{"compound": "rhombohedral O6Pb2TiZr", "space_group": "No. 160", "system": "Sb replacing Zr", "method": "DFT-r2SCAN", "nearest-neighbour Sb–O distance, charge state +1 [Å]": 1.95, "magnitude of the Sb displacement from its lattice site for defect charge +1 [Å]": 0.14}
{"compound": "O vacancy with added 2 H near the interface of Al2O3 on Si(001)", "system": "0.2 Å into the amorphous Al2O3 from interface 1, the upper (001) face of Si against Al2O3", "method": "DFT-HSE06", "remark": "one site in one model", "total spin magnetisation in charge state 0 [μ_B]": 0.00}
{"compound": "Cp adsorbed on Mo(110) precovered with 10.7 O per nm²", "system": "surface cell area 1.12 nm²", "method": "r2SCAN+rVV10//rev-vdW-DF2", "remark": "the same calculation in rev-vdW-DF2 missed its lab check on clean surfaces; the layer has a lower arrangement that the search missed", "E_form using CH4 gas and H2 gas as references [eV]": 4.69, "coverage-induced change in adsorption energy from the clean surface (positive if weaker) [eV]": 0.66}
{"compound": "molecular N2 trapped interstitially in an amorphous In/Ga/Zn oxide, In:Ga:Zn = 4:2:3", "system": "at the edge of a void, where it stays intact as N2 at net charge 0, one N attached to In at 2.48 Å and the other with no metal neighbor, electron chemical potential at the CBM, N2 gas reservoir", "method": "DD-PBE0", "remark": "a learned potential made the glass; not checked against measurements; without dispersion; one site in one model", "defect formation energy, q = 0 [eV]": 1.30}
{"compound": "an isolated pair of neutral He and Os atoms", "system": "lowest electronic state found, head-on collision, by centre-of-mass energy", "method": "scalar-relativistic CCSD(T)", "remark": "not checked against measurements; lacks spin-orbit coupling, which matters here", "distance of closest approach r0 at E = 1 eV [Å]": 1.891, "distance of closest approach r0 at E = 3 eV [Å]": 1.376, "distance of closest approach r0 at E = 10 eV [Å]": 1.113, "distance of closest approach r0 at E = 30 eV [Å]": 0.896, "distance of closest approach r0 at E = 100 eV [Å]": 0.662}
{"compound": "a-SiO2 slab with 4.1 surface OH per nm²", "system": "reaction [C6H4N3]* + Hf(NMe2)4 → NMe2* + [C6H4N3]Hf(NMe2)3 (Hf(NMe2)4 = tetrakis(dimethylamido)hafnium) at a full inhibitor layer of benzotriazole (bound by benzotriazole + OH* → C6H4N3* + H2O; 2.1 per nm²), less one molecule per cell,, 1.45 nm² surface unit cell, gas-phase pressure of 10 Pa", "method": "transition-state theory on ωB97M-V//r2SCAN+rVV10", "remark": "not checked against measurements; an unconfirmed saddle; one patch of a glass that a learned potential made; the reference layer relaxed to a lower form; the slab has a lower form; with estimated vibrations", "Arrhenius Ea of the reaction from the adsorbed state at 250 °C [eV]": 0.16, "log10 of the first-order rate constant for reaction of the adsorbed species, in s⁻¹, at 250 °C": 11.6, "common logarithm of the rate coefficient for the reverse process (per second) at 250 °C": 3.8, "log10 of the reaction probability at 250 °C": -0.1}
{"compound": "cubic Al2LiRh", "space_group": "No. 225", "method": "r2SCAN + Boltzmann transport with electron-phonon scattering", "remark": "this method missed its lab check on Hall coefficients for a constant mean free path", "ordinary Hall effect (OHE) coefficient at 295 K (weak field, negative for electrons) [×10⁻¹⁰ m³/C]": 0.695, "phonon-limited Hall mobility μH at 295 K [cm² V⁻¹ s⁻¹]": 8.1}
{"compound": "gas-phase reaction Zn(NHMe)2 → Zn(NHMe) + NHMe", "method": "r2SCAN-D4//PBE0-D3(BJ)", "remark": "not checked against measurements", "reaction enthalpy for bond cleavage at 298 K [kJ/mol]": 292.5}
{"compound": "Sr + Os system (two neutral atoms in free space)", "system": "state: lowest found, energy reference: free atoms", "method": "scalar-relativistic Hartree-Fock", "remark": "not checked against measurements", "E_int at R = 0.35 Å [eV]": 9783.4, "E_int at R = 0.4 Å [eV]": 6732.2, "E_int at R = 0.45 Å [eV]": 4739.4, "E_int at R = 0.5 Å [eV]": 3358.3, "E_int at R = 0.6 Å [eV]": 1775.1, "E_int at R = 0.7 Å [eV]": 1020.0}
{"compound": "SiH4 on Ni-terminated δ-Ni2Si(100), axes b < a < c", "method": "detailed balance with unit sticking on optB88-vdW//rev-vdW-DF2", "remark": "the same calculation in rev-vdW-DF2 missed its lab check on binding energies", "log10(kd/s⁻¹) for desorption at 200 °C": -0.4, "log10(kd/s⁻¹) for desorption at 300 °C": 2.4, "log10(kd/s⁻¹) for desorption at 400 °C": 4.3}
{"compound": "wurtzite Al0.75Sc0.25N with La on 16.7% of the cation sites", "system": "stress-free, one quasi-random Al28Sc12La8N48 cell, single domain", "method": "r2SCAN+rVV10", "remark": "not checked against measurements", "elastic constant C11 [GPa]": 219, "elastic constant C12 [GPa]": 130, "elastic constant C13 [GPa]": 115, "elastic constant C33 [GPa]": 215, "elastic constant C44 [GPa]": 65}
{"compound": "the reaction CHNH2* → CNH2* + H* on Si-terminated tetragonal MoSi2(112)", "method": "optB88-vdW//rev-vdW-DF2", "remark": "not checked against measurements; the surface itself rearranges", "reaction energy for separately adsorbed reactants and products [eV]": -0.19}
{"compound": "gas-phase reaction Rh(acac)(chd) → Rh(acac) + chd", "system": "acac: acetylacetonato, chd: 1,3-cyclohexadiene", "method": "ωB97M-V//PBE0-D3(BJ)", "remark": "not checked against measurements; unsure, as CCSD(T) disagrees; spin-contaminated; a ground state's spin is unsure", "reaction enthalpy for bond cleavage at 298 K [kJ/mol]": 288.0, "Gibbs energy change on reaction at 298 K and 1 bar [kJ/mol]": 230, "Gibbs energy change on reaction at 500 K and 1 bar [kJ/mol]": 188, "Gibbs energy change on reaction at 700 K and 1 bar [kJ/mol]": 147}
{"compound": "amorphous InGaZnO4 of low density (5.53 g/cm³)", "system": "O atom (bonded to 1 In, 1 Ga and 1 Zn; 3.21 Å from the defect) at an O vacancy (charge 0; the missing O was bonded to 1 In, 1 Ga and 1 Zn; nearest metals Zn at 2.2 Å, In at 2.2 Å, Ga at 2.6 Å, Zn at 3.2 Å and Zn at 3.3 Å)", "method": "HSE06 on r2SCAN geometries", "remark": "such values missed their lab check; a learned potential made the glass; it may ionize in a larger cell", "¹⁷O QCC (C_Q) [MHz]": 5.76}
{"compound": "symmetric Σ5 [001] tilt grain boundary on the (210) plane of CsCl-type RuAl containing Al in place of Ru", "system": "boundary loaded with 0.84 solute atoms per nm²", "method": "r2SCAN + Landauer transport", "remark": "this method missed its lab check on pure metals' clean boundaries; may not be converged", "impurity-induced excess boundary resistance (resistance × area) [fΩ m²]": 0.38, "resistance-area product [fΩ m²]": 2.19, "⟨R⟩, average electron reflection probability [%]": 74.5, "area-normalized Landauer conductance [×10¹⁵ S/m²]": 0.3405}
{"compound": "BPSG dielectric containing three boron and two phosphorus atoms per 14 silicon atoms (represented by Si28B6P4O75)", "system": "reaction P-O + H2O → P-OH + H-O of one molecule with one P-O bond, at one 1.58 Å bond picked for a low product, with the attacked P bonded to 4 O, and the leaving O to 1 P and 1 Si at an angle of 122° to the bond, in the product", "method": "r2SCAN+rVV10", "remark": "the glass is a bond-switching model; other bonds change too", "P(attacked)–O(leaving) distance [Å]": 2.76, "separation between the P under attack and the incoming molecule's O [Å]": 1.55, "d(O_molecule–H_transferred) [Å]": 3.35, "r(leaving O···transferred H) [Å]": 0.97}
{"compound": "InF3 (01-12)", "system": "ligand transfer F* + GeCl4 → Cl* + GeFCl3, which hands Cl to a top In atom (originally bonded to 6 F), 1.17 nm² surface cell", "method": "transition-state theory on HSE06-D3(BJ)//r2SCAN+rVV10", "remark": "r2SCAN+rVV10 missed its lab check on barriers", "log10 of the rate per empty site in s⁻¹ for gas-phase reactant at 1 Torr crossing the barrier at 150 °C": 3.1, "log10 of the rate per empty site in s⁻¹ for gas-phase reactant at 1 Torr crossing the barrier at 250 °C": 2.7, "log10 of the rate per empty site in s⁻¹ for gas-phase reactant at 1 Torr crossing the barrier at 350 °C": 2.5, "log10 k (k in s⁻¹) at 150 °C, starting from the adsorbed state": 10.8, "log10 k (k in s⁻¹) at 250 °C, starting from the adsorbed state": 11.2, "log10 k (k in s⁻¹) at 350 °C, starting from the adsorbed state": 11.5}
{"compound": "Cl- and NH-capped β-Si3N4(0001) (6.0 and 6.0 sites/nm², respectively)", "system": "reaction Cl* + SiMe3(NMe2) → NMe2* + SiMe3Cl (SiMe3(NMe2) = (dimethylamino)trimethylsilane), 1.50 nm² supercell", "method": "ωB97M-V//r2SCAN+rVV10 with a CCSD(T) cluster correction", "remark": "r2SCAN+rVV10 missed its lab check on barriers; the saddle covers only part of the step", "transition-state energy referenced to the reactants at infinite separation [eV]": 3.33}
{"compound": "orthorhombic O13Sr5Ti4", "space_group": "No. 68", "method": "r2SCAN+rVV10 with PBEsol's Born charges and ε∞", "remark": "this method missed its lab check; a very soft mode makes the permittivity uncertain along one axis; functionals disagree over twofold along one direction; functionals disagree on whether it's polar; the soft mode is very sensitive to the pseudopotentials", "static εr (at 0 K)": 396.0}
{"compound": "O2* → 2 O* on EtCp-precovered Ir(111) (1.9 EtCp/nm²)", "system": "surface cell area 1.61 nm²", "method": "optB88-vdW//rev-vdW-DF2", "remark": "the same calculation in rev-vdW-DF2 missed its lab check on clean surfaces' barriers; any barrier to entering the layer is left out", "saddle-point energy with respect to the gaseous reactant [eV]": -1.64}
{"compound": "(010) surface of fluorinated β-Ga2O3, 11.6 F atoms/nm²", "system": "ligand transfer F* + Sn(acac)2 → acac* + SnF(acac), which hands acac to a top Ga atom (originally bonded to 3 F and 2 O), 1.37 nm² surface cell", "method": "r2SCAN+rVV10", "remark": "not checked against measurements; the surface is metastable, as it has a lower form", "reaction energy from the separated reactants to the separated products [eV]": -1.13, "E_rxn for the most stable form of the surface found, isolated reactants to isolated products [eV]": -1.29}
{"compound": "C", "space_group": "Fd-3m", "system": "S on C's site, in its lowest form at each charge", "method": "DD-r2SCAN", "ΔV_rel (q = +1, EF = EV) [Å3]": 8.0, "relaxation volume for q = +1, EF at the CBM [Å3]": 8.9, "slope of defect formation energy vs. (001) biaxial tensile strain, charge state +1, Fermi level at VBM [meV/%]": -419, "dE_f/dε for uniaxial stress ∥ [110] (ε > 0 in tension, q = +1, EF = E_VBM, min. over orientations) [meV/%]": -233, "formation energy change per unit tensile strain under [110] uniaxial stress, highest value over orientations, q = +1, EF at the valence band maximum [meV/%]": -181}
{"compound": "W(110) with 5.3 Cl per nm² on its terrace", "system": "etch step *WO2Cl + *Cl → WO2Cl2(g) (the W is an adatom, and takes Cl from the terrace), 1.13 nm² cell", "method": "transition-state theory on r2SCAN+rVV10", "remark": "not checked against measurements; a higher saddle may lie on the way; the products lie above the transition state", "log10[k(25 °C)/s⁻¹] for crossing the barrier": -6.3, "log10[k(250 °C)/s⁻¹] for crossing the barrier": 1.7, "log10[k(600 °C)/s⁻¹] for crossing the barrier": 6.0}
{"compound": "L12 Pd3Ti", "system": "relaxed using the r2SCAN functional", "method": "DFT-PBEsol", "Fermi velocity averaged over the Fermi surface [×10⁵ m/s]": 4.40}
{"compound": "HF on Cu(111)", "method": "rev-vdW-DF2", "adsorption zero-point energy difference, adsorbed minus free state [eV]": 0.01, "total net Bader charge summed over the adsorbate atoms [e]": -0.08, "adsorption-induced work function change at a coverage of one adsorbate per 0.9 nm² [eV]": 0.70, "highest-frequency harmonic mode of the adsorbate [1/cm]": 3587}
{"compound": "gaseous RhCl2", "system": "name: rhodium dichloride", "method": "B2GP-PLYP-D3(BJ)//ωB97X-D3(BJ)", "remark": "the doublet is spin-contaminated, so the true gap may differ much", "electronic spin-state splitting E_doublet − E_quartet [eV]": 0.36}
{"compound": "orthorhombic Rh2Si", "space_group": "No. 62", "system": "(110) surface plane, outer planes as cut: Rh/Si/Si/Rh at depths of 0.0/0.2/0.4/0.6 Å, axes: 5.5 × 3.9 × 7.4 Å", "method": "optB88-vdW//rev-vdW-DF2", "remark": "not checked against measurements", "E_surf (at mid-range chemical potentials) [J m⁻²]": 2.17}
{"compound": "Si", "system": "N interstitial defect, charge 0, spin 1/2, about Cs symmetry, nucleus: Si with 4 Si at 2.36 to 2.45 Å, 5.66 Å from the atom with the most spin", "method": "PBEsol on HSE06 geometries", "remark": "the isotropic part lacks core polarization", "²⁹Si Fermi contact term [MHz]": -79.1, "A_dip(²⁹Si) (A∥ = A_iso + 2A_dip) [MHz]": -5.60}
{"compound": "flake-C10 adsorbed on Ru(10-15)", "system": "flake-C10: two fused rings of six bare carbon atoms", "method": "optB88-vdW//rev-vdW-DF2", "remark": "the same calculation in rev-vdW-DF2 missed its lab check", "E_form using CH4 gas and H2 gas as references [eV]": 15.17}
{"compound": "HfCp2Me2 adsorbed on hydroxylated anatase TiO2(001), with 4.7 terminal OH per nm²", "system": "coverage 0.78 per nm², intact", "method": "HSE06-D3//r2SCAN+rVV10", "remark": "not checked against measurements; the real surface's reconstruction is left out", "binding energy to the surface (negative if bound) [eV]": -1.06}
{"compound": "Al(CH3CH(CH2)CH3)3 adsorbed on Al-terminated θ-CuAl2(001)", "method": "optB88-vdW//rev-vdW-DF2", "remark": "the same calculation in rev-vdW-DF2 missed its lab check; some starts fell apart, so it may be short-lived", "ΔE_ads (negative for stable adsorption) [eV]": -1.46, "formation energy relative to Al(s), CH4(g) and H2(g) [eV]": 6.12}
{"compound": "monoclinic HfO2", "system": "pair made of a H interstitial defect and a vacancy on the O sublattice, -2 charge state, spin-1/2, at the O site with 4 Hf neighbors at an average distance of 2.20 Å, near-C1 symmetry", "method": "PBEsol on HSE06 geometries", "sum of H atomic spin populations [electrons]": 0.01, "sum of Hf atomic spin populations [electrons]": 0.68, "sum of O atomic spin populations [electrons]": 0.31}